According to r2SCAN+rVV10, a parallel bilayer of MoSi2N4 sliding from AbBcBbA BcCaCcB to AbBcBbA CaAbAaC stacking (at -4% biaxial strain, sites lettered from the bottom, anions in capitals) (remark: not checked against measurements) has an energy per unit length of a shear soliton (FK model) of 1.512 eV/nm, a formation energy of a tensile domain wall within the FK model of 2.640 eV/nm and a tensile soliton width (Frenkel-Kontorova model) of 14.49 nm.
According to r2SCAN, an In atom (neighbours O at 2.10, 2.11, 2.15 and 2.19 Å; nearest metal In at 3.26 Å; 2.07 Å from the defect) with the most spin in its sphere at an O vacancy with one H 2.9 Å away (charge 0; as H on metal; the missing O was bonded to 3 In and 1 Zn; the metals nearest to the vacant site are In at 2.1 Å, In at 2.2 Å, Zn at 2.3 Å, In at 2.3 Å and In at 3.6 Å) in amorphous In-Ga-Zn-O (In:Ga:Zn = 4:1:1) (remark: not checked against measurements; a learned potential made the glass; it may ionize in a larger cell; this method's Ga and In couplings were 30 to 70% too small in two measured radicals; the isotropic part lacks core polarization; this form is never the stable one in HSE06) has a ¹¹⁵In isotropic hyperfine coupling constant of 2784 MHz, a weakest principal hyperfine coupling to the indium-115 nucleus of 2735 MHz, an intermediate-magnitude principal value of the ¹¹⁵In hyperfine tensor of 2740 MHz and a largest-magnitude principal value of the ¹¹⁵In hyperfine tensor of 2876 MHz.
According to LAK on r2SCAN geometries, an O atom (bonded to 1 In and 2 Ga; 3.08 Å from the defect) at an O vacancy holding one H (charge -1; as H on metal; the missing O was bonded to 1 In, 2 Ga and 1 Zn; nearest metals Ga at 1.6 Å, Ga at 1.8 Å, Zn at 2.5 Å, In at 2.8 Å and Ga at 3.3 Å) in amorphous In-Ga-Zn-O (In:Ga:Zn = 2:3:1) (remark: such values missed their lab check; a learned potential made the glass; metals trap two of the electrons, and in HSE06 such forms are almost never as stable as charge +1) has a ¹⁷O C_Q of 5.09 MHz.
At the optB86b-vdW on r2SCAN geometries level, Sb on W's site in WN [Pm-3m] (remark: not checked against measurements) shows a heat of solution of antimony (references: bulk Sb and bulk W) of 4.97 eV.
At the r2SCAN ΔSCF on r2SCAN+rVV10 geometries level, an S atom (bonded to H and C, and to Ga of the surface; donating an H bond to O) of intact adsorbed EtSH on pristine β-Ga2O3(010) (coverage 0.73 per nm²) (remark: its lab check passed, but had no case like this; the surface is metastable, as it has a lower form; at best metastable, as a reacted form is lower) shows a binding energy Eb of the sulfur 2p3/2 level with respect to the vacuum level of the surface without adsorbates (calibrated to one measured line) of 169.67 eV.
According to LAK on r2SCAN geometries, an O atom (bonded to 4 In; 3.91 Å from the defect) at an O vacancy holding two H (charge +2; as one H on metal and a hydroxyl; the missing O was bonded to 2 In and 2 Zn; nearest metals Zn at 2.2 Å, In at 2.2 Å, Zn at 2.3 Å, In at 2.6 Å and In at 2.9 Å) in amorphous In-Zn-O with In:Zn = 2:1 (remark: such values missed their lab check; a learned potential made the glass; includes a lasting rearrangement of the glass) has a ¹⁷O C_Q of 2.38 MHz.
At the optB88-vdW//rev-vdW-DF2 level, Si2Cl6 adsorbate on CoSi2(111) (Si termination) precovered with diisopropyl-diazabutadiene at 0.7 nm⁻² (1.49 nm² cell, iPr-dad: 1,4-diisopropyl-1,4-diazabutadiene) (remark: the same calculation in rev-vdW-DF2 missed its lab check on clean surfaces; the clean surface's cell may differ in width) shows a weakening of adsorption relative to the clean surface (positive if weaker) of -0.26 eV.
At the PBEsol on r2SCAN+rVV10 geometries level, a short-circuited metal-insulator-metal stack (metal: Pd(110), insulator: wurtzite Al0.67Sc0.33N(0001)) (8 cation planes thick, ordered alloy with zigzag chains of the rarer cation, fcc Pd strained to fit the film, abrupt single-domain model) (remark: not checked against measurements; the electrode is strained by up to 5.6%; an electrode reconstructed) shows an Ez in the film (+z along the out-of-plane polarization) of -4.1 MV/cm.
At the RPBE//r2SCAN+rVV10 level, the etch step (*Ge)SiH(OH)2 + H2O(g) → *GeH + SiH(OH)3(g) (H2O breaking the last Si-Ge back bond) on Ge(111), with one H on each top Ge atom (1.25 nm² cell) (remark: not checked against measurements) shows a binding energy of the reactant to the surface (negative if bound) of -0.14 eV, a ΣE(isolated products) − ΣE(isolated reactants) of -0.92 eV, a reaction energy before product desorption (relative to isolated reactants) of -0.78 eV and a desorption energy of the gas-phase product of -0.14 eV.
At the HSE06 ΔSCF on r2SCAN+rVV10 geometries level, a surface N atom (bonded to H and Si, and to O of the adsorbate; donating an H bond to O; 1.3 Å below the adsorbate-free surface's top heavy atom) beside adsorbed atomic O on β-Si3N4(0001) with 6.0 OH and 6.0 NH per nm² (coverage 0.67 per nm²) (remark: its lab check passed, but had no case like this; the surface is metastable, as it has a lower form; a bond of the surface opens) shows a binding energy Eb of the nitrogen 1s level with respect to the vacuum level of the surface without adsorbates (calibrated to one measured line) of 405.47 eV and a N 1s binding energy shift relative to the substrate peak of 2.56 eV.
At the r2SCAN+rVV10//rev-vdW-DF2 level, Al(N(CH3)2)3 adsorbed on Al/Sc-terminated Al3Sc(111) precovered with 2.0 (MeCp) per nm² (2.03 nm² cell) (remark: the same calculation in rev-vdW-DF2 missed its lab check on clean surfaces; the surface itself rearranges) shows an E_ads (negative if bound) of -1.61 eV and a weakening of adsorption relative to the clean surface (positive if weaker) of 0.52 eV.
At the r2SCAN+rVV10 level, a Cl atom (in Cl3Hf; bonded to Hf; accepting an H bond from O) of reacted HfCl4 (split into Cl3Hf (on O and Y) and Cl (on Y)) on hydroxylated cubic bixbyite Y2O3(111) (3.1 bridging OH/nm²) (coverage 0.52 per nm²) (remark: other products may be lower) shows a bonded Cl–Hf distance of 2.48 Å, a H···A hydrogen-bond length (accepted from O) of 2.33 Å and a height along the surface normal, measured from the adsorbate-free slab's topmost heavy atom of 2.1 Å.
At the r2SCAN on HSE06 geometries level, an Al dopant on a Ge site in hexagonal GeO2 (charge +1, spin 1, about C2 symmetry) shows a sum of Al atomic spin populations of -0.02 electrons, a sum of Ge atomic spin populations of -0.04 electrons and a sum of O atomic spin populations of 2.06 electrons.
According to PW6B95-D3(BJ)//ωB97X-D3(BJ), the gas-phase protolysis B(CH3)3 + CH3C(O)OH → B(CH3)2(OC(CH3)(O)) + CH4 (remark: the same calculation in ωB97M-V missed its lab check on activation energies) has an activation enthalpy ΔH‡ at 298 K for the singlet pathway from isolated reactants of 28.6 kJ mol⁻¹.
According to RPBE on rescaled r2SCAN geometries, an unsupported (100) film with a thickness of 1.95 nm, made of OsAl [Pm-3m, No. 221] (13 atomic layers, both faces Al-terminated) (remark: this method missed its lab check on elements' work functions) has a work function Φ of 3.02 eV.
At the r2SCAN+rVV10 level, NF3/θ-TaN(0001) with a full monolayer of NH on the next-layer N positions (coverage 1.12 per nm², intact) (remark: an idealized termination; at best metastable, as a reacted form is lower in r2SCAN+rVV10) shows a Bader charge on the adsorbate (net, positive for electron loss) of -0.02 e and an adsorption-induced work function change of -0.11 eV.